[r2SCAN+rVV10] triclinic S2O5 in P-1: D_calc = 2.49 g cm⁻³, energy above the lowest-energy combination of other phases = 48 meV atom⁻¹, E_coh = 3.99 eV atom⁻¹
[r2SCAN+rVV10] rhombohedral ordered SnBr1.5Cl1.5 in R3: D_calc = 4.14 g cm⁻³, energy above the lowest-energy combination of other phases = 42 meV atom⁻¹, E_coh = 2.86 eV atom⁻¹
[r2SCAN+D4] CdBrCl in R3m: D_calc = 4.64 g cm⁻³, energy above the lowest-energy combination of other phases = 6 meV atom⁻¹
[r2SCAN] Lu2RhPd in Fm-3m: D_calc = 12.08 g cm⁻³, energy above the lowest-energy combination of other phases = 14 meV atom⁻¹, E_coh = 5.52 eV atom⁻¹, density of states at the Fermi level = 0.50 per eV per atom
[r2SCAN] tetragonal CaSiN2 in I-42d: ΔEf = -1.43 eV atom⁻¹
[an optimally tuned hybrid (PBE-based)] tetragonal ordered Mg0.75Zn0.25O in I4/mmm: optimally tuned αSR = 32.3 %, quadratic spread of the Wannier function used to tune the functional = 0.89 Å²
[r2SCAN] trigonal ScGa3Al2 in P-3m1: theoretical energy gap = 0.00 eV
[r2SCAN] orthorhombic CsAu4 in Fmmm: width of the transparency window above the lowest plasmon = 0.00 eV, spectral width of the hyperbolic region = 1.27 eV, CIELAB chroma C*ab = 4, lightness L* = 73, CIE a* = 3, CIE 1976 colour parameter b* = 3
[r2SCAN, averaged at 300 K] orthorhombic RbLiTiO3 in Cmcm: average effective mass of holes = 2.16 m_e
[r2SCAN] ScTaO3F2 in Cc: mean atomic volume = 12.4 Å³ per atom
[r2SCAN] tetragonal CaTcH8 in I4mm: D_calc = 2.78 g cm⁻³, energy above the lowest-energy combination of other phases = 84 meV atom⁻¹, E_coh = 2.86 eV atom⁻¹
[r2SCAN] tetragonal Lu2Ni in I4/mcm: D_calc = 10.39 g cm⁻³, energy above the lowest-energy combination of other phases = 74 meV atom⁻¹, E_coh = 4.68 eV atom⁻¹, density of states at the Fermi level = 1.11 per eV per atom